CaAl2Ge2O8 (P-3), (10-11)-oriented surface, O termination above Al
functional: DFT-r2SCAN
filled surface states above valence top: 0.83 eV
tensile surface stress averaged over directions: 0.4 N/m

Ag2ZnSiO4 (I-4), (100)-oriented surface, O termination above O and Ag2ZnSi
functional: DFT-r2SCAN
filled surface states above valence top: 0.20 eV
tensile surface stress averaged over directions: 0.4 N/m

Ba2LaNbO6 (C2/m), (001)-oriented surface, a half layer of La termination above O, from the bulk band edges
functional: DFT-r2SCAN
ionization energy: 3.2 eV

Bi2Te2O5(TeO3)2 (P21/c), interstitial Te, in the growth that favours it most
functional: r2SCAN with HSE06 band edges
formation energy with Fermi level in mid gap: 3.03 eV

IrSn4 (I41/acd), neutral Sn vacancy, Sn-rich
functional: DFT-r2SCAN
formation energy: 1.6 eV

Cu2Al2SeS3 (C2), Al on Cu's site
functional: DFT-HSE06
transition level above valence band (+2/0): 1.73 eV
transition level below conduction band (+2/0): 1.12 eV
transition level above valence band (0/-2): 2.75 eV
transition level below conduction band (0/-2): 0.10 eV

In2GeSe (I-42d), hole self-trapping
functional: r2SCAN+rVV10
remark: no self-trapped carrier was found
trapping energy: 0.00 eV

Ho(OH)2Cl (P21/m)
functional: r2SCAN+rVV10
remark: 4f levels left out
computed layer band gap: 5.03 eV

disodium cyanamide (C2/m), (010)-oriented surface, Na2CN2 termination above Na2CN2, from the bulk band edges
functional: DFT-HSE06
electron affinity: 0.6 eV

Ag2HfF6 (P-62m), substitutional O on the F site (O_F), site 3f at 0.23 0 0
functional: DFT-HSE06
remark: further charges may be stable
transition level above valence band (0/-1): 1.77 eV
transition level below conduction band (0/-1): 2.79 eV

Ca3Al2N4 (C2/c), Al on N's site, site 8f at 0.12 0.32 0.02
functional: DFT-HSE06
transition level above valence band (+1/0): 1.81 eV
transition level below conduction band (+1/0): 1.94 eV
transition level above valence band (0/-1): 2.46 eV
transition level below conduction band (0/-1): 1.29 eV
transition level above valence band (-1/-2): 3.12 eV
transition level below conduction band (-1/-2): 0.63 eV

kesterite-type Ag2ZnGeSe4, Ge vacancy (V_Ge)
functional: r2SCAN with HSE06 band edges
remark: further charges may be stable
unpaired electrons (charge +2): 0.00
unpaired electrons (charge +1): 1
unpaired electrons (charge 0): 0.00
unpaired electrons (charge -1): 1
unpaired electrons (charge -2): 2